Task: estimate the GGA-PBEsol result for a 3-atom Mg cluster on W(110), with half a layer of O in threefold hollows (2×1) (lowest form found, including any reaction with the surface) (remark: the same calculation in r2SCAN+rVV10 missed its lab check; it reacts with the surface, and a lower structure may well be missing).
Answer: binding energy per atom relative to isolated adatoms (positive = bound) 0.31 eV, formation energy per atom with respect to bulk metal -0.44 eV and average energy per atom needed to remove all atoms of the cluster from the surface to vacuum as free atoms 2.16 eV

Q: What does r2SCAN+rVV10 give for a cluster of 2 Re atoms on α-cristobalite SiO2(101) with 4.9 surface F per nm² (most stable configuration found, no reaction with the surface) (remark: this method missed its lab check; may include a change of the surface itself; rests on an intact structure that is metastable against reacting with the surface)?
A: The binding energy per atom relative to isolated adatoms (positive = bound) is 1.67 eV, the energy required to detach a single atom from the cluster onto the bare surface as an isolated adatom is 3.34 eV, the formation energy per atom with respect to bulk metal is 6.11 eV and the average energy per atom needed to remove all atoms of the cluster from the surface to vacuum as free atoms is 1.85 eV.

Task: estimate the r2SCAN+rVV10 result for a 5-atom Ni cluster on hydroxylated monoclinic HfO2(-111), with 2.3 terminal OH and 2.3 bridging OH per nm² (lowest form found, unreacted with the surface) (remark: this method missed its lab check).
Answer: binding energy per atom relative to isolated adatoms (positive = bound) 0.41 eV, energy required to detach a single atom from the cluster onto the bare surface as an isolated adatom 0.64 eV, formation energy per atom with respect to bulk metal 1.69 eV and average energy per atom needed to remove all atoms of the cluster from the surface to vacuum as free atoms 3.16 eV

Q: What does HSE06+D3(BJ)//r2SCAN+rVV10 give for a 4-atom Ni cluster on bare rutile TiO2(110) (lowest form found, unreacted with the surface) (remark: the same calculation in r2SCAN+rVV10 missed its lab check; the program warned about an electronic state; depends on the slab's thickness)?
A: The binding energy per atom relative to isolated adatoms (positive = bound) is 0.44 eV, the average energy per atom needed to remove all atoms of the cluster from the surface to vacuum as free atoms is 2.50 eV and the dissociation energy into adsorbed 2-atom and 2-atom clusters is 0.29 eV.

Task: estimate the RPBE result for a 5-atom Nb cluster on Rh(111) (lowest form found, unreacted with the surface) (remark: the same calculation in r2SCAN+rVV10 missed its lab check).
Answer: binding energy per atom relative to isolated adatoms (positive = bound) -0.26 eV, energy required to detach a single atom from the cluster onto the bare surface as an isolated adatom -0.14 eV, formation energy per atom with respect to bulk metal 0.28 eV, average energy per atom needed to remove all atoms of the cluster from the surface to vacuum as free atoms 6.11 eV and dissociation energy into adsorbed 3-atom and 2-atom clusters -0.27 eV

Q: What does RPBE give for a 3-atom Mg cluster on Ir(111) (lowest form found, unreacted with the surface) (remark: the same calculation in r2SCAN+rVV10 missed its lab check)?
A: The binding energy per atom relative to isolated adatoms (positive = bound) is -0.04 eV, the energy required to detach a single atom from the cluster onto the bare surface as an isolated adatom is 0.02 eV, the formation energy per atom with respect to bulk metal is -0.82 eV and the average energy per atom needed to remove all atoms of the cluster from the surface to vacuum as free atoms is 2.15 eV.

Task: estimate the RPBE result for a 4-atom Zn cluster on Cu(100) (lowest form found, unreacted with the surface) (remark: the same calculation in r2SCAN+rVV10 missed its lab check; a larger cell may hold a lower, longer shape).
Answer: binding energy per atom relative to isolated adatoms (positive = bound) 0.06 eV, energy required to detach a single atom from the cluster onto the bare surface as an isolated adatom 0.06 eV, formation energy per atom with respect to bulk metal -0.16 eV, average energy per atom needed to remove all atoms of the cluster from the surface to vacuum as free atoms 0.90 eV and dissociation energy into adsorbed 2-atom and 2-atom clusters 0.07 eV

Task: estimate the RPBE result for Pt(111)-supported Re5 cluster (most stable configuration found, no reaction with the surface) (remark: the same calculation in r2SCAN+rVV10 missed its lab check).
Answer: binding energy per atom relative to isolated adatoms (positive = bound) 1.10 eV, energy required to detach a single atom from the cluster onto the bare surface as an isolated adatom 1.73 eV, formation energy per atom with respect to bulk metal 1.42 eV, average energy per atom needed to remove all atoms of the cluster from the surface to vacuum as free atoms 5.62 eV and dissociation energy into adsorbed 3-atom and 2-atom clusters 2.43 eV